DFT results

We ran r²SCAN on Pt$_{3}$Cu(110) surface (#123) (9.7 Å thick) and found that its average nearest-neighbour interatomic distance is 2.651 Å, its distance between the top and bottom atomic planes of the slab is 7.678 Å and its shortest nearest-neighbor distance is 2.609 Å. When a free-standing 2D crystal of ZrSeTe (#11) (2-layer-thick film) is calculated with r2SCAN+D3(BJ), the average nearest-neighbour interatomic distance is 2.752 Å, the distance between the outermost atomic planes is 10.22 Å and the average interlayer spacing is 6.617 Å. When a thin film exposing the (100) face of YAuCuSi$_{2}$ (roughly 10 Å in thickness, outermost Au sites occupied by Pd) is calculated with PBEsol, the average nearest-neighbour interatomic distance is 2.503 Å, the distance between the outermost atomic planes is 8.500 Å and the shortest interatomic distance between a substituted site and the remainder of the film is 2.355 Å. We ran PBEsol on the (001) surface of monoclinic LaTaO4 (P21/c) (7.6 Å film) and found that its average nearest-neighbour interatomic distance is 1.978 Å, its distance between the top and bottom atomic planes of the slab is 6.932 Å and its shortest nearest-neighbor distance is 1.839 Å. We ran r²SCAN on the (10-11) surface of Y4SeS2 (R-3m) (13.3 Å film) and found that its average nearest-neighbour interatomic distance is 2.707 Å, its distance between the top and bottom atomic planes of the slab is 12.86 Å and its shortest nearest-neighbor distance is 2.613 Å. When PtPd$_{2}$Ni$_{4}$(11$\bar{2}$0) surface (#160) (6.6 Å thick) is calculated with r²SCAN, the average nearest-neighbour interatomic distance is 2.488 Å, the distance between the top and bottom atomic planes of the slab is 5.391 Å and the shortest nearest-neighbor distance is 2.341 Å. When CsY$_{2}$TlSe$_{4}$(11$\bar{2}$0) surface (#187) (8.3 Å thick) is calculated with r²SCAN, the average nearest-neighbour interatomic distance is 2.898 Å, the distance between the top and bottom atomic planes of the slab is 7.463 Å and the shortest nearest-neighbor distance is 2.692 Å. When a free-standing 2D crystal of ordered MoSe$_{0.5}$Te$_{1.5}$ (#8) (2-layer-thick film) is calculated with r2SCAN+rVV10, the average nearest-neighbour interatomic distance is 2.626 Å, the distance between the outermost atomic planes is 10.68 Å and the average interlayer spacing is 7.012 Å. When a free-standing 2D crystal of ordered ZrS$_{1.5}$Se$_{0.5}$ (#31) (number of layers: 1) is calculated with HSE06+D3, the average nearest-neighbour interatomic distance is 2.576 Å, the distance between the outermost atomic planes is 3.043 Å, the lattice parameter along the a axis is 3.695 Å and the lattice constant b is 6.397 Å. When W$_{4}$Mo$_{2}$C$_{3}$(010) surface (#8) (9.0 Å thick) is calculated with r²SCAN, the average nearest-neighbour interatomic distance is 2.061 Å, the distance between the top and bottom atomic planes of the slab is 7.646 Å and the shortest nearest-neighbor distance is 1.993 Å. We ran r²SCAN on the (001) surface of LiInSi2O6 (C2/c) (7.6 Å film) and found that its average nearest-neighbour interatomic distance is 1.682 Å, its distance between the top and bottom atomic planes of the slab is 7.143 Å and its shortest nearest-neighbor distance is 1.548 Å. When Hf$_{2}$InN(11$\bar{2}$0) surface (#160) (9.6 Å thick) is calculated with r²SCAN, the average nearest-neighbour interatomic distance is 2.374 Å, the distance between the top and bottom atomic planes of the slab is 8.034 Å and the shortest nearest-neighbor distance is 2.060 Å.